DFT results

We ran HSE06 on a neutral Cs vacancy in CsNaHgTe2 (C2/m) (30-atom cell, from the pure elements) (remark: doubtful: it includes the strain energy of another functional's geometry) and found that its E_form is 3.7 eV.
When the In₂PAs (010) surface (Cm, #8) (4.2-Å-thick slab) is calculated with PBEsol, the conduction band minimum below the vacuum level is 3.6 eV.
We ran HSE06 on tungsten incorporated on the molybdenum sublattice (W_{Mo}) (next to 2 Mo and 6 Ta) in Ta₃Mo₅ (P4/mmm, #123) (substituted fraction x = 1/20) and found that its average DOS within approximately ±0.4 eV of the Fermi level is 0.462 states/eV per atom.
We ran LDA on WSi₄C₅ (P3m1, #156) and found that its average DOS within approximately ±0.4 eV of the Fermi level is 0.204 states/eV per atom.
When a neutral vacant manganese site (Va_{Mn}) in Mn₃WO₆ (R-3, #148) (40-atom supercell, elemental reference states) is calculated with r2SCAN (remark: not the ground state; doubtful), the E_form is 2.2 eV.
When La₄Ni₈AgAuSb₆ (I-42m, #121) is calculated with MACE-MPA-0 (machine-learned potential), the V/N is 20 Å³/atom.
When an ultrathin sheet of Sn₃Ge₂S₅Se₅ (Cm, #8) (1L) is calculated with HSE06+D3(BJ) (remark: doubtful), the ionization potential (IP) is 6.4 eV.
We ran HSE06 on RbCuH₂ (Fd-3m, #227) and found that its crystallographic density D_x is 4.162 g/cm³, its average nearest-neighbor distance is 2.086 angstrom, its unit-cell parameter a is 7.841 angstrom and its mean bond length at the Rb site for 4-fold coordination is 3.251 angstrom.